Simulation summary

| Crystal | Case | Theory | Remark | Energy relative to the polar Pca21 film [meV per formula unit] |
|---|---|---|---|---|
| vacancy-compensated Ga-doped ZrO2 (monoclinic, P21/c) with 6.25% Ga on cation sites and 1.56% vacancies on O sites | clamped to the polar phase's (001) plane at -2% biaxial strain, in its own lowest orientation, one quasi-random Zr30Ga2O63 cell | r²SCAN | not checked against measurements | -35.7 |
| polar Pca2₁ phase of ZrO2 with 6.25 cat.% Sn | clamped to the polar phase's (001) plane at 0% biaxial strain, in its own lowest orientation, one quasi-random Zr30Sn2O64 cell | r2SCAN+rVV10 | not checked against measurements | 0.0 |
| antipolar Pbca-HfO2 with 12.5% of the host cations replaced by scandium and 3.12% of the oxygen sites left vacant to compensate | clamped to the polar phase's (111) plane at 0% biaxial strain, in its own lowest orientation, one quasi-random Hf28Sc4O62 cell | r2SCAN+rVV10 | not checked against measurements | -9.8 |
| Ce-substituted ZrO2 with the tetragonal P42/nmc structure and an Ce cation fraction of 12.5% | clamped to the polar phase's (001) plane at 0% biaxial strain, in its own lowest orientation, one quasi-random Zr28Ce4O64 cell | r2SCAN+rVV10 | this method missed its lab check | 13.4 |
| Ti-doped antipolar orthorhombic Pbca Hf0.5Zr0.5O2 with 12.5% of the cation sites occupied by Ti | clamped to the polar phase's (111) plane at 0% biaxial strain, in its own lowest orientation, one quasi-random Hf14Zr14Ti4O64 cell | HSE06 on r2SCAN+rVV10 geometries | not checked against measurements | -0.1 |
| antipolar Pbca-HfO2 with 6.25% of the host cations replaced by lanthanum and 1.56% of the oxygen sites left vacant to compensate | clamped to the polar phase's (001) plane at -3% biaxial strain, in its own lowest orientation, one quasi-random Hf30La2O63 cell | r2SCAN+rVV10 | not checked against measurements | -79.8 |
| antipolar Pbca-Hf0.5Zr0.5O2 with 3.12% of the host cations replaced by strontium and 1.56% of the oxygen sites left vacant to compensate | clamped to the polar phase's (111) plane at 0% biaxial strain, in its own lowest orientation, one quasi-random Zr16Hf15SrO63 cell | HSE06 on r2SCAN+rVV10 geometries | not checked against measurements | -11.0 |
| polar orthorhombic (Pca21) Hf0.5Zr0.5O2 with La on 12.5% of the cation sites and compensating vacancies on 3.12% of the O sites | clamped to the polar phase's (001) plane at 0% biaxial strain, in its own lowest orientation, one quasi-random Hf14Zr14La4O62 cell | r2SCAN+rVV10 | not checked against measurements | 0.0 |
| antipolar Pbca-ZrO2 with 6.25% of the host cations replaced by barium and 3.12% of the oxygen sites left vacant to compensate | clamped to the polar phase's (001) plane at +2% biaxial strain, in its own lowest orientation, one quasi-random Zr30Ba2O62 cell | r2SCAN+rVV10 | not checked against measurements | -36.3 |
| antipolar Pbca-HfO2 with 6.25% of the host cations replaced by lutetium and 1.56% of the oxygen sites left vacant to compensate | clamped to the polar phase's (111) plane at 0% biaxial strain, in its own lowest orientation, one quasi-random Hf30Lu2O63 cell | LDA | not checked against measurements | -14.3 |
| antipolar Pbca-ZrO2 with 6.25% of the host cations replaced by neodymium and 1.56% of the oxygen sites left vacant to compensate | clamped to the polar phase's (001) plane at 0% biaxial strain, in its own lowest orientation, one quasi-random Zr30Nd2O63 cell | LDA | not checked against measurements | -6.1 |
| P21/c Hf0.5Zr0.5O2 with 6.25% of the cations replaced by Sn | clamped to the polar phase's (001) plane at 0% biaxial strain, in its own lowest orientation, one quasi-random Hf15Zr15Sn2O64 cell | LDA | not checked against measurements | -34.0 |
| polar Pca2₁ Hf0.5Zr0.5O2 containing Lu on 6.25% of cation sites together with compensating O-site vacancies on 1.56% of O sites | clamped to the polar phase's (001) plane at -2% biaxial strain, in its own lowest orientation, one quasi-random Hf15Zr15Lu2O63 cell | r2SCAN+rVV10 | not checked against measurements | -25.2 |
| vacancy-compensated Gd-doped HfO2 (monoclinic, P21/c) with 6.25% Gd on cation sites and 1.56% vacancies on O sites | clamped to the polar phase's (111) plane at +2% biaxial strain, in its own lowest orientation, one quasi-random Hf30Gd2O63 cell | r²SCAN | not checked against measurements | -2.8 |
| Ti-substituted ZrO2 with the tetragonal P42/nmc structure and an Ti cation fraction of 12.5% | clamped to the polar phase's (001) plane at +2% biaxial strain, in its own lowest orientation, one quasi-random Zr28Ti4O64 cell | GGA-PBEsol | the same calculation in r2SCAN+rVV10 missed its lab check; the tetragonal cell is distorted, and is tetragonal only on average | -3.4 |
| vacancy-compensated Y-doped HfO2 (monoclinic, P21/c) with 6.25% Y on cation sites and 1.56% vacancies on O sites | clamped to the polar phase's (111) plane at +1% biaxial strain, in its own lowest orientation, one quasi-random Hf30Y2O63 cell | r2SCAN+rVV10 | not checked against measurements | 31.2 |
| polar orthorhombic (Pca21) HfO2 with Sn on 6.25% of the cation sites | clamped to the polar phase's (001) plane at 0% biaxial strain, in its own lowest orientation, one quasi-random Hf30Sn2O64 cell | HSE06 on r2SCAN+rVV10 geometries | not checked against measurements | 0.0 |
| vacancy-compensated Ba-doped HfO2 (monoclinic, P21/c) with 6.25% Ba on cation sites and 3.12% vacancies on O sites | clamped to the polar phase's (001) plane at 0% biaxial strain, in its own lowest orientation, one quasi-random Hf30Ba2O62 cell | LDA | not checked against measurements | 23.7 |
| tetragonal Hf0.5Zr0.5O2:La,Ta (P42/nmc, 6.25% La and 6.25% Ta relative to all cations) | clamped to the polar phase's (001) plane at 0% biaxial strain, in its own lowest orientation, one quasi-random Hf14Zr14La2Ta2O64 cell | GGA-PBEsol | the same calculation in r2SCAN+rVV10 missed its lab check; the tetragonal cell is distorted, and is tetragonal only on average | 28.7 |
| polar orthorhombic (Pca21) HfO2 with Be on 3.12% of the cation sites and compensating vacancies on 1.56% of the O sites | clamped to the polar phase's (111) plane at -2% biaxial strain, in its own lowest orientation, one quasi-random Hf31BeO63 cell | HSE06 on r2SCAN+rVV10 geometries | not checked against measurements | 0.0 |
| O-deficient antipolar orthorhombic (Pbca) HfO2 with 3.12% of the O sites vacant, uncompensated | clamped to the polar phase's (001) plane at +2% biaxial strain, in its own lowest orientation, Hf32O62 cell | r²SCAN | not checked against measurements | -18.2 |
| polar orthorhombic (Pca21) HfO2 with Y on 12.5% of the cation sites and compensating vacancies on 3.12% of the O sites | clamped to the polar phase's (111) plane at -2% biaxial strain, in its own lowest orientation, one quasi-random Hf28Y4O62 cell | r2SCAN+rVV10 | not checked against measurements | -0.2 |
| antipolar Pbca-ZrO2 with 3.12% of the host cations replaced by beryllium and 1.56% of the oxygen sites left vacant to compensate | clamped to the polar phase's (001) plane at +2% biaxial strain, in its own lowest orientation, one quasi-random Zr31BeO63 cell | r2SCAN+rVV10 | not checked against measurements | -17.5 |
| tetragonal Hf0.5Zr0.5O2:Al,Ta (P42/nmc, 6.25% Al and 6.25% Ta relative to all cations) | clamped to the polar phase's (001) plane at -2% biaxial strain, in its own lowest orientation, one quasi-random Hf14Zr14Al2Ta2O64 cell | HSE06 on r2SCAN+rVV10 geometries | the same calculation in r2SCAN+rVV10 missed its lab check; the tetragonal cell is distorted, and is tetragonal only on average | 1.7 |